At the BEEF-vdW on rev-vdW-DF2 geometries level, an ordered monolayer of the thiol C12H10S (R-SH → RS* + H*, R = biphenyl-4-yl, H* on a surface anion) on bare (101)-oriented anatase TiO2 substrate (5.17 molecules per square nanometre, with 2 in the computational cell) (remark: this kind of calculation missed its lab check; such changes were mostly too negative; protons moved, so the layer isn't quite the equation's product) shows a change in work function on coating (the step in the vacuum level, with no band bending) of -1.25 eV.